The (100) surface of Fe4Co3 (I4/mmm) (4.2 Å film) was studied in DFT-PBEsol, where its magnetization M equals 2.39 Bohr magnetons per atom.

Sc3Hf (Pmmn, #59) was studied in MACE-MPA-0 (machine-learned potential), where its V/N equals 23.2 A^3/atom.

Within DFT (LDA), CuZrP2 (P4/nmm, #129) is found to have a density of electronic states g(E) within roughly 0.2 eV on either side of the Fermi level of 0.333 states/eV per atom.

Within r²SCAN+rVV10, CaCu2GeS4 (I-42m) is found to have an effective mass of electrons of 0.67 m_0.

Pb3SSeTe (P2_1/m, #11) was studied in PET-MAD-S 1.6 (machine-learned potential), where its bulk modulus B equals 18 GPa.

Within DFT-r2SCAN, a neutral Se-site vacancy (V_Se) (site 2 of 4) in CdHg4SSe4 (Imm2, #44) (30-atom cell, μ_i = μ_i(pure element)) is found to have a formation energy E_f of 1.92 eV.

Within BEEF-vdW, a thin (010)-oriented layer of CuP4 (thickness of about 7 Å, with substitution of the outermost P by As) is found to have a density of electronic states g(E) within roughly 0.2 eV on either side of the Fermi level of 0.390 states/eV per atom.

CsNa2Bi(0001) (P-3m1, #164) (11.4 Å thick layer) was studied in DFT (LDA) (remark: doubtful: it includes the strain energy of another functional's geometry), where its specific surface energy equals 0.09 J/m2.

Within PBEsol+DMFT, La3MnGaS7 (P63) (remark: not the ground state) is found to have a max. long-lived d moment (PM state) of 4.696 μ_B and a maximum instantaneous local moment of a d shell of 4.728 μ_B.

Within PET-OMat-S (machine-learned potential), Te replacing S (Te_S) in CdHg2SSe2 (Cm, #8) (substitution level 1/6) is found to have a substitutional energy of 0.28 eV.

A neutral Sc self-interstitial (Sc_i) in Sc3Si5 (P31m, #157) (in the scandium-rich limit, using a cell of 24 atoms) was studied in MACE-MPA-0 (machine-learned potential), where its formation energy E_f equals 1.17 eV.

A neutral Cd-site vacancy (V_Cd) in CsK2CdF5 (Immm, #71) (cell size N_atoms = 36) was studied in DFT-HSE06, where its computed largest energy gap near the Fermi level equals 5.942 eV, its computed energy gap between occupied and unoccupied states equals 0.000 eV, its cell spin magnetic moment equals 2 μ_B and its maximum site-projected spin moment equals 0.241 μ_B.

Within MS1, K2NiF4-type Ba2SnO4(100) (10.4 Å thick layer) is found to have an IP of 4.05 eV.

Within r²SCAN-L, TiCu3Ag5 (Imm2, #44) is found to have a magnetization M of 0.17 Bohr magnetons per atom.

Au6GeBi2 (P-3m1, #164) was studied in PET-OMat-S (machine-learned potential) (remark: doubtful: it relaxed to a cell whose proportions differ from the given one's by over 8%), where its elastic constant C44 equals 2.85 GPa and its Poisson's ratio (Hill) equals 0.461.

Within DFT-r2SCAN, Pt2Cu(100) (Pnma, #62) (7.6 Å thick layer) is found to have an E_vac − E_F of 5.38 eV.

Within DFT-PBEsol, the (001) surface of PBr5 (Pbcm) (8.4 Å film) is found to have an IP of 6.14 eV.

The (001) surface of Sc4TiSb5 (I4/mmm) (14.4 Å film) was studied in WC (remark: doubtful: it includes the strain energy of another functional's geometry), where its specific surface energy equals 0.66 J/m2.

Al replacing Ga (Al_Ga) in LaPdGa (P31m, #157) (substitution level 1/9) was studied in DFT-r2SCAN, where its density of electronic states g(E) within roughly 0.4 eV on either side of the Fermi level equals 0.586 states/eV per atom.

Hg replacing Al (Hg_Al) in PdAl2 (Fm-3m, #225) (substitution level 1/32) was studied in DFT-PBEsol (remark: doubtful), where its substitutional energy equals 1.11 eV.

Ti3SnC (Cmcm) was studied in DFT-r2SCAN, where its length of lattice vector a equals 3.173 Å, its length of lattice vector b equals 11.42 Å and its lattice constant c equals 8.514 Å.

Within DFT-HSE06, HfVGa(100) (P4/nmm, #129) (5.5 Å thick layer) is found to have an E_vac − E_F of 3.92 eV.

Within HSE12s, C49 ZrSi2(100) (5.5 Å thick layer) (remark: doubtful: it includes the strain energy of another functional's geometry) is found to have a specific surface energy of 2.22 J/m2.

Within MACE-MPA-0 (machine-learned potential), a neutral Ga vacancy in Ca2Cu3Ga (P63/mmc) (36-atom cell, from the pure elements) is found to have a formation energy E_f of 1.93 eV.

Te replacing I (Te_I) in Rb2N3I (P4/mbm, #127) (substitution level 1/8) was studied in DFT-PBEsol, where its cell spin magnetic moment equals 1 μ_B and its maximum site-projected spin moment equals 0.704 μ_B.

Within DFT (LDA), a (110) film of AuAg6Zn2 (about 11 Å thick (on the ordered crystal's own axes), with Pd for the outermost Ag) (remark: doubtful: the cells may differ in a second way, such as a distortion that only some of them made, so their differences needn't come from the stated change) is found to have an E_vac − E_F of 5.02 eV.

Cd2HgSeTe2(010) (Cm, #8) (6.8 Å thick layer) was studied in N12-SX, where its computed direct band gap equals 1.917 eV.

Within DFT-HSE06, Ta2Ni3Al (P6_3/mmc, #194) (remark: doubtful: it includes the strain energy of another functional's geometry) is found to have a formation energy from the elements of -0.29 eV per atom.

Within LDA+U, CuC4N6 (P4_2/mnm, #136) is found to have a computed bandgap of 1.63 eV.

Within DFT-r2SCAN, CsBeCl3(110) (C2/m, #12) (7.0 Å thick layer) is found to have a conduction band minimum below the vacuum level of 0.64 eV.

Within optB86b-vdW, Rh2AgSi(110) (P4/mmm, #123) (8.1 Å thick layer) (remark: doubtful: it includes the strain energy of another functional's geometry) is found to have a specific surface energy of 1.89 J/m2.

Within r²SCAN+SOC, a neutral Hf-site vacancy (V_Hf) (next to 6 Hf, 2 Ir and 6 Zn) in Hf4IrZn3 (Pmmm, #47) (cell size N_atoms = 32) is found to have a density of electronic states g(E) within roughly 0.4 eV on either side of the Fermi level of 0.471 states/eV per atom.